Formula	Method	Remark	Insulator density [g/cm^3]	Optical dielectric constant of the insulator
amorphous Ga0.6Ti0.4O1.03N0.44 on GaN	r2SCAN meta-GGA	a learned potential made the glass	4.525	4.851
amorphous Be0.8Si0.2O1.2 gate dielectric on Si	r2SCAN meta-GGA	a learned potential made the glass; this method failed its lab check	2.326	2.467
amorphous Mg2Sc2O5 gate dielectric on 4H-SiC	r2SCAN meta-GGA	a learned potential made the glass	3.302	3.541
amorphous Ge0.9Sm0.1O1.95 on GaN	r2SCAN meta-GGA	a learned potential made the glass	3.948	2.690
amorphous TaO1.82N0.45 gate dielectric on ML WS2	r2SCAN meta-GGA	a learned potential made the glass; this method failed its lab check	7.367	4.704
amorphous Dy0.6Hf0.4O1.7 gate dielectric on GaN	r2SCAN meta-GGA	a learned potential made the glass	8.341	3.809
amorphous Mg0.9Lu0.1O1.05 gate dielectric on GaN	r2SCAN meta-GGA	a learned potential made the glass	3.800	2.986
amorphous Zr0.8Er0.2O1.9 gate dielectric on ML MoS2	r2SCAN meta-GGA	a learned potential made the glass; this method failed its lab check	6.095	4.454
amorphous Pr0.6Al0.4O1.5 gate dielectric on Si	r2SCAN meta-GGA	a learned potential made the glass; this method failed its lab check	5.242	3.567
amorphous Er0.7Si0.3O1.65 gate dielectric on ML WS2	r2SCAN meta-GGA	a learned potential made the glass; this method failed its lab check	6.982	3.298
amorphous Si0.8Be0.2O1.8 gate dielectric on Si	r2SCAN meta-GGA	a learned potential made the glass; this method failed its lab check	2.295	2.217
amorphous Si0.7P0.3O2.15 gate dielectric on ML WSe2	r2SCAN meta-GGA	a learned potential made the glass; this method failed its lab check	2.165	2.098
amorphous Ta0.7Al0.3O2.2 on GaN	r2SCAN meta-GGA	a learned potential made the glass	5.950	3.362
amorphous Mg2Pr2O5 gate dielectric on GaN	r2SCAN meta-GGA	a learned potential made the glass	5.057	3.679
amorphous SiZrO4 gate dielectric on 4H-SiC	r2SCAN meta-GGA	a learned potential made the glass	3.390	2.972
amorphous Y0.6Lu0.4O1.5 on GaP	r2SCAN meta-GGA	a learned potential made the glass; this method failed its lab check	6.695	3.752
amorphous Zr0.9Hf0.1O1.71N0.19 gate dielectric on AlGaAs2	r2SCAN meta-GGA	a learned potential made the glass; this method failed its lab check	5.566	4.765
amorphous Al0.5Hf0.5O1.5N0.17 gate dielectric on GaN	r2SCAN meta-GGA	a learned potential made the glass	6.534	3.666
amorphous Si0.8Sm0.2O1.9 on GaN	r2SCAN meta-GGA	a learned potential made the glass	3.104	2.392
amorphous Si0.7Ti0.3O2 gate dielectric on GaN	r2SCAN meta-GGA	a learned potential made the glass	2.359	2.533
amorphous La0.9Tm0.1O1.5 on 4H-SiC	r2SCAN meta-GGA	a learned potential made the glass	6.161	4.082
amorphous Y0.7La0.3O1.09N0.27 gate dielectric on Si	r2SCAN meta-GGA	a learned potential made the glass; this method failed its lab check	5.236	4.436
amorphous Zr0.8Si0.2O1.71N0.19 gate dielectric on 4H-SiC	r2SCAN meta-GGA	a learned potential made the glass	4.679	4.270
amorphous Al0.6Ge0.4O1.7 gate dielectric on 4H-SiC	r2SCAN meta-GGA	a learned potential made the glass	3.265	2.612